Rb1 S3 Si1 Tl1 (#12) by r²SCAN+rVV10 → mean on-site force constant Φ_ii of Rb 27 N/m, mean on-site force constant Φ_ii of Tl 32 N/m, mean on-site force constant Φ_ii of Si 304 N/m, mean on-site force constant Φ_ii of S 134 N/m
zircon-type ZrSiO4 by r2SCAN → mean on-site force constant Φ_ii of Zr 368 N/m, mean on-site force constant Φ_ii of Si 739 N/m, mean on-site force constant Φ_ii of O 316 N/m
rhodochrosite (MnCO3) (R-3c) by r²SCAN+U → mean on-site force constant Φ_ii of Mn 129 N/m, mean on-site force constant Φ_ii of C 892 N/m, mean on-site force constant Φ_ii of O 393 N/m
ErAG (Er3Al5O12) by r2SCAN → mean on-site force constant Φ_ii of Er 254 N/m, mean on-site force constant Φ_ii of Al 397 N/m, mean on-site force constant Φ_ii of O 261 N/m
Cu1 Nb1 Te2 (#11) by r2SCAN → mean on-site force constant Φ_ii of Cu 81 N/m, mean on-site force constant Φ_ii of Nb 177 N/m, mean on-site force constant Φ_ii of Te 140 N/m
Ba3 P4 (#43) by r²SCAN+rVV10 → mean on-site force constant Φ_ii of Ba 74 N/m, mean on-site force constant Φ_ii of P 109 N/m
YB (Cmcm) by r²SCAN+rVV10 → mean on-site force constant Φ_ii of Y 121 N/m, mean on-site force constant Φ_ii of B 203 N/m
Ni3 Sn4 (#12) by r2SCAN → mean on-site force constant Φ_ii of Ni 107 N/m, mean on-site force constant Φ_ii of Sn 119 N/m
CaPdIn (Pnma) by r2SCAN → mean on-site force constant Φ_ii of Ca 58 N/m, mean on-site force constant Φ_ii of Pd 69 N/m, mean on-site force constant Φ_ii of In 89 N/m
FeSi2 (P4/mmm) by r2SCAN → mean on-site force constant Φ_ii of Fe 232 N/m, mean on-site force constant Φ_ii of Si 198 N/m
SrV2F6 (P-31m) by r²SCAN+U → mean on-site force constant Φ_ii of Sr 125 N/m, mean on-site force constant Φ_ii of V 256 N/m, mean on-site force constant Φ_ii of F 104 N/m
SrRu2P2 (I4/mmm) by r2SCAN → mean on-site force constant Φ_ii of Sr 58 N/m, mean on-site force constant Φ_ii of Ru 278 N/m, mean on-site force constant Φ_ii of P 208 N/m
As2 Cu1 Sb1 (#122) by r²SCAN+rVV10 → mean on-site force constant Φ_ii of Cu 100 N/m, mean on-site force constant Φ_ii of Sb 154 N/m, mean on-site force constant Φ_ii of As 135 N/m
O4 Rb2 Se1 (#62) by r2SCAN → mean on-site force constant Φ_ii of Rb 36 N/m, mean on-site force constant Φ_ii of Se 959 N/m, mean on-site force constant Φ_ii of O 245 N/m
Ag1 B2 O4 (#122) by r2SCAN → mean on-site force constant Φ_ii of Ag 217 N/m, mean on-site force constant Φ_ii of B 470 N/m, mean on-site force constant Φ_ii of O 387 N/m
Ag2 O3 (#43) by r2SCAN → mean on-site force constant Φ_ii of Ag 356 N/m, mean on-site force constant Φ_ii of O 198 N/m
vacancy-ordered double perovskite Cs2PtI6 by r²SCAN+rVV10 → mean on-site force constant Φ_ii of Cs 22 N/m, mean on-site force constant Φ_ii of Pt 238 N/m, mean on-site force constant Φ_ii of I 61 N/m
ordered Cd0.8Zn0.2Te (#160) by r²SCAN+rVV10 → mean on-site force constant Φ_ii of Cd 80 N/m, mean on-site force constant Φ_ii of Zn 65 N/m, mean on-site force constant Φ_ii of Te 108 N/m
CsK4I5 (Immm) by r²SCAN+rVV10 → mean on-site force constant Φ_ii of Cs 35 N/m, mean on-site force constant Φ_ii of K 24 N/m, mean on-site force constant Φ_ii of I 26 N/m
YFeF5 (C2/c) by r²SCAN+U → mean on-site force constant Φ_ii of Y 271 N/m, mean on-site force constant Φ_ii of Fe 203 N/m, mean on-site force constant Φ_ii of F 105 N/m
Cr1 O6 Sn1 V1 (#102) by r²SCAN+U → mean on-site force constant Φ_ii of Cr 332 N/m, mean on-site force constant Φ_ii of Sn 397 N/m, mean on-site force constant Φ_ii of V 320 N/m, mean on-site force constant Φ_ii of O 224 N/m
CsAlSiO4 (Pna21) by r2SCAN → mean on-site force constant Φ_ii of Cs 31 N/m, mean on-site force constant Φ_ii of Al 483 N/m, mean on-site force constant Φ_ii of Si 773 N/m, mean on-site force constant Φ_ii of O 342 N/m
O2 Sc2 Se1 (#194) by r2SCAN → mean on-site force constant Φ_ii of Sc 202 N/m, mean on-site force constant Φ_ii of O 179 N/m, mean on-site force constant Φ_ii of Se 135 N/m
MgZnO2 (I-42d) by r2SCAN → mean on-site force constant Φ_ii of Mg 220 N/m, mean on-site force constant Φ_ii of Zn 176 N/m, mean on-site force constant Φ_ii of O 210 N/m